First-principles data

Compound	System	Functional	Remark	Bader charge on the attacked B atom [e]	Bader charge q(C) of the leaving atom [e]	Bader charge q of the O from the incoming molecule [e]	q_Bader(transferred H) [e]
Si28B24N54C8H10 model of amorphous SiBCN with 8 at.% hydrogen	reaction B-C + CH3OH → B-OCH3 + H-C of one molecule with one B-C bond, at one 1.6 Å bond picked as typical, with the attacked B bonded to 2 N and 1 C, and the leaving C to 4 B at angles of 108°, 118° and 119° to the bond, at the transition state	r2SCAN+rVV10	the glass is a bond-switching model	2.23	-2.29	-1.25	0.42